Computed values

[DFT-PBEsol] single Ru adatom on the Mo(110) surface alloy with 25 at.% Ni in the outermost layer (remark: the same calculation in r2SCAN+rVV10 missed its lab check on metal adatoms; the added element's arrangement is assumed): adsorption energy referenced to the isolated gas-phase atom (negative if bound) = -7.158 eV
[DFT-r2SCAN] Pd₇₈Cu₆Si₁₆ (amorphous), equal spin-up and spin-down densities imposed (remark: not checked against measurements; a learned potential made the glass; rough, from one cell): bulk modulus = 170 GPa
[r2SCAN-D4//ωB97X-D3(BJ)] gas-phase ion-pair formation e⁻ + Ni(MeCp)H → NiH⁺ + MeCp⁻ + e⁻ (remark: not checked against measurements): thermodynamic energy threshold E_thr at 0 K = 10.06 eV
[DFT-r2SCAN] zinc-blende gallium arsenide, complex of N incorporated on the As sublattice and a vacancy on the As sublattice, charge -1, atom: Ga with 1 N at 2.11 Å, 2 As at 2.54 to 2.72 Å and 1 Ga at 2.86 Å, 2.1 Å from the defect: ground-state Bader charge of Ga = 0.63 e, change in Ga Bader charge relative to the perfect crystal = -0.04 e
[r2SCAN+rVV10] (101) surface of α-cristobalite SiO₂ with a single-silanol density of 4.9 nm⁻², etch step (*O)3Si(SH) + HF(g) → (*O)2SiF(SH) + *OH (HF breaking the Si-O back bond), 1.63 nm² slab model (remark: charges from the smooth valence density): sum of the Bader charges of the atoms from the gas phase (products adsorbed) = -0.14 e
[HSE06 on r2SCAN geometries] amorphous InGaZnO_x (In/Ga/Zn molar ratio 1/4/1), O atom (neighbours Ga at 1.88 Å (which has 4 O), Ga at 1.88 Å (4 O), In at 2.16 Å (5 O); 2.19 Å from the defect) at an O vacancy (charge +1; the missing O was bonded to 1 In and 2 Ga; nearest metals Ga at 1.8 Å, Ga at 1.9 Å, In at 2.2 Å, Ga at 3.0 Å and Ga at 3.2 Å) (remark: not checked against measurements; a learned potential made the glass; this form is never the stable one in HSE06): A_iso(¹⁷O) = -69.0 MHz, ¹⁷O hyperfine coupling Axx (smallest-magnitude principal value) = -49.0 MHz, ¹⁷O hyperfine tensor eigenvalue of second-largest magnitude = -50.0 MHz, principal ¹⁷O HFCC (largest in magnitude) = -109 MHz
[r2SCAN ΔSCF on r2SCAN+rVV10 geometries] pristine ruthenium (0001) substrate, Cl atom (in Cl4Mo; bonded to Mo, and to Ru of the surface; one of 2 alike) of the adsorbed product of the step MoCl5 → MoCl4* + Cl*, θ = 0.99 nm⁻² (remark: not checked against measurements; the product may have lower forms): Cl 2p3/2 core-electron binding energy shift (ΔCEBE) relative to Cl bound to H in an isolated HCl molecule once the adsorbate-free substrate's work function is added = -3.81 eV, initial-state contribution to the Cl 2p3/2 core-level shift relative to Cl bonded to H in gas-phase HCl, with the work function of the adsorbate-free surface added = 0.36 eV, final-state relaxation contribution to the Cl 2p3/2 chemical shift from chlorine bonded to hydrogen in the free HCl molecule, vacuum-referenced by adding the adsorbate-free surface's work function = -4.17 eV
[DFT-PBEsol] B20 cobalt monosilicide, Ru incorporated on the Co sublattice (remark: not checked against measurements): lowest eigenvalue of the elastic dipole tensor (positive for lattice expansion) = 8.3 eV, second-largest principal component of the elastic dipole tensor (positive if the defect expands the lattice) = 8.3 eV, maximum eigenvalue of the elastic dipole tensor Pij (positive = expansive) = 8.6 eV
[PBEsol (partly with r2SCAN force constants) + T-matrix and Boltzmann transport] 3C-SiC in F-43m, Mo on C's site, charge +2, Mo relaxed off the site, no free-carrier scattering (remark: the same calculation in r2SCAN missed its lab check on dopants that give free carriers; the defect's scattering is probably a little low; may not be converged in the phonon mesh; from a small supercell, whose images affect the defect strongly): number density of defects degrading the 300 K lattice thermal conductivity by 10% = 1.3e+18 cm⁻³, number density of defects degrading the 300 K lattice thermal conductivity by 50% = 2.7e+19 cm⁻³
[r2SCAN + defect scattering theory] Os₂Al₃ in I4/mmm, no. 139, Os on the Al site, Al 4e site (remark: not checked against measurements; it's magnetic in only some functionals): orientationally averaged specific residual resistivity (dilute limit) = 58.0 μΩ cm per at.%, a-axis residual resistivity per atomic percent in the dilute limit = 22.1 μΩ cm per at.%, specific residual resistivity along the c axis (dilute limit) = 130 μΩ cm per at.%
[r2SCAN+rVV10//rev-vdW-DF2] reaction Ni(iPr-dad)2(g) + SiH3CH3(g) → NiSi(s) + 11/3 CH3CCH(g) + 2 CH3CN(g) + 2 HCN(g) + 23/3 H2(g), iPr-dad: 1,4-diisopropyl-1,4-diazabutadiene (remark: this method missed its lab check, putting depositions too far uphill): electronic energy change of the reaction, ΔE = 15.01 eV, reaction free energy ΔG(T = 200 °C, pi = 1 bar for each gas) = 3.43 eV, reaction free energy ΔG(T = 300 °C, pi = 1 bar for each gas) = 1.43 eV, reaction free energy ΔG(T = 400 °C, pi = 1 bar for each gas) = -0.58 eV
[B3LYP-D4/C-PCM] first intermediate in the aqueous oxidation of the Ge-Si bond of Ge(SiH3)(OH)2-SiH3 (a cluster model of SiGe) by H2O2 with NH3, 3 further explicit waters, etchant at 1 mol/L, its parts already together, multistep oxidation; at this point: with the bond whole: germanium–silicon separation along the bond to the leaving group = 2.776 Å
[r2SCAN+rVV10] a free-standing (11-20) film of 10 cation layers cut from wurtzite (P63mc) AlN, with 1 H2O taken up on each face per 27 Å² cell (remark: not checked against measurements): ⟨q_Bader⟩ of cations in cation layer 1 (surface layer = 1, average of both faces) = 2.40 e, ⟨q_Bader⟩ of cations in cation layer 2 (surface layer = 1, average of both faces) = 2.42 e, ⟨q_Bader⟩ of cations in cation layer 3 (surface layer = 1, average of both faces) = 2.41 e, ⟨q_Bader⟩ of cations in cation layer 4 (surface layer = 1, average of both faces) = 2.42 e, ⟨q_Bader⟩ of cations in cation layer 5 (surface layer = 1, average of both faces) = 2.42 e
[DFT-r2SCAN] O vacancy with one H inside, in amorphous InSiO (cation ratio In:Si = 5:1), net charge -1, H bridging three In atoms at 1.88, 1.98 and 2.42 Å, minimum H–O separation 2.39 Å (remark: a learned potential made the glass; this method's wavenumbers just missed their lab check): harmonic ν_max of H = 1392 cm-1, net Bader charge of H = -0.49 e
[ωB97M-V/C-PCM//B3LYP-D4] H₃O⁺-mediated Si–O bond hydrolysis in Si(CH₃)₂(OH)–OSiH₃ (low-k SiCOH cluster model) in aqueous solution, explicit solvation by 3 further H2O, 1 mol dm⁻³ etchant, by an associative mechanism (remark: this method missed its lab check; probably too high, as the hydronium must stay beside the bond): ΔGRC relative to isolated reactants (T = 25 °C) = 35.3 kJ/mol, relative Gibbs energy of TS1 (Si-O bond forming and H transfer, 25 °C, separated reactants taken as zero) = 99.6 kJ/mol, ΔG(separated reactants → intermediate adduct) at 25 °C = 87.8 kJ/mol, Gibbs free energy ΔG at 25 °C of the second transition state, in which the Si–O bond breaks and H is transferred, referenced to infinitely separated reactants = 98.2 kJ/mol, relative free energy of the product complex (PC) at 25 °C, with the sum of the isolated reactants set to zero = 50.2 kJ/mol
[rev-vdW-DF2] Ni(EtCp)2 adsorbed on Al/Ni-terminated NiAl(110) (remark: this method missed its lab check): adsorption energy E_ads (negative = bound) = -1.04 eV, formation energy w.r.t. Ni(s) + CH₄(g) + H₂(g) = 14.08 eV